[HSE06] 4H-SiC (P63mc), interstitial P, in the lowest form on its migration path (remark: a rival form or path lies close; not checked against measurements): relaxation volume of the defect with charge +3, electron chemical potential at the VBM = 23.8 Å^3, relaxation volume for q = +3, EF at the CBM = 25.0 Å^3
[rev-vdW-DF2 on r2SCAN+rVV10 geometries] AlN glass, reaction Al-N + H2 → Al-H + H-N of one molecule with one Al-N bond, one scissile bond of 2.04 Å picked for a low-energy TS, attacked Al centre bearing 4 N, departing N bearing 4 Al at 87°, 114° and 116° to the scissile bond (remark: not checked against measurements; a learned potential made the glass; the search is unsure in glasses with a metal): energy of the molecular precursor state relative to the gas-phase molecule plus the empty glass = 0.45 eV
[r2SCAN+rVV10] amorphous Si28B24N54C8H10 cell representing SiBCN with 8 at.% H, reaction Si-N + H2 → Si-H + H-N of one molecule with one Si-N bond, at one 1.97 Å bond picked for a low transition state, with the attacked Si bonded to 4 N, and the leaving N to 1 B and 3 Si at angles of 82°, 106° and 126° to the bond, in the product (remark: the glass is a bond-switching model): QTAIM charge of the attacked Si center = 3.04 e, net Bader charge on the departing N = -2.05 e, AIM charge on the attacking hydrogen atom from the reactant molecule = -0.67 e, Bader charge of the transferred hydrogen = 0.44 e
[DD-PBE0] interstitial molecular O2 in amorphous gallium zinc oxide (Ga:Zn = 2:1), at a void-edge site hosting molecular O2 (S = 1) at q = 0, neither O coordinated to a metal (remark: a learned potential made the glass; not checked against measurements, and a related check on crystals missed; one site in one model): (0/2-) transition level below the conduction band = 1.17 eV, (0/-) acceptor level below the conduction band = 1.39 eV, (-/2-) double acceptor level below the conduction band = 0.96 eV
[transition-state theory on optB88-vdW//r2SCAN+rVV10] clean (111) facet of Ir, reaction SiMe3(NMe2) → SiMe3* + NMe2* (SiMe3(NMe2) = (dimethylamino)trimethylsilane), in-plane cell area 1.02 nm², pressure of the gas 10 Pa (remark: r2SCAN+rVV10 missed its lab check on sticking probabilities; a structure isn't fully relaxed; with estimated vibrations): log10 k_fwd (k_fwd in s⁻¹, adsorbed reactant) at 250 °C = 1.3
[r2SCAN-D4//ωB97X-D3(BJ)] reaction MnOF2(g) → MnOF(g) + F(g) (remark: not checked against measurements): bond dissociation energy at 0 K = 4.78 eV
[r2SCAN+rVV10] ZrCp(NMe2)3 adsorbed on fluorinated wurtzite ZnO(10-10), with 11.9 F per nm², associative (non-dissociative) adsorption at 0.50 nm⁻² (remark: the surface is metastable, as it has a lower form; a bond of the surface opens): deformation energy of the surface = 1.99 eV, E_def(adsorbate) = 1.68 eV, interaction energy of the deformed adsorbate and surface = -6.41 eV, non-local van der Waals contribution to the adsorption energy = -0.83 eV
[transition-state theory on HSE06-D3(BJ)//r2SCAN+rVV10] a-Si3N4 with 4.3 NH2/nm² and 4.3 NH/nm², reaction [C2H3O2]* + Ru(chd)(CO)3 → [C2H3O2]Ru(chd)(CO)2* + CO (Ru(chd)(CO)3 = tricarbonyl(1,3-cyclohexadiene)ruthenium) at a full inhibitor layer of acetic acid (bound by AcOH + NH2* → C2H3O2* + NH3; 4.3 per nm²), less one molecule per cell,, in-plane cell area 1.16 nm², pressure of the gas 10 Pa (remark: not checked against measurements; from a constrained structure, not a true saddle; its edge-sharing tetrahedra may be unusually reactive; one patch of a glass that a learned potential made; the separated products may be too high; the slab has a lower form; with estimated vibrations): base-10 logarithm of the per-site net rate in s⁻¹ at 150 °C, assuming no competing reactions = -15.5, base-10 logarithm of the per-site net rate in s⁻¹ at 250 °C, assuming no competing reactions = -12.6, base-10 logarithm of the per-site net rate in s⁻¹ at 350 °C, assuming no competing reactions = -10.7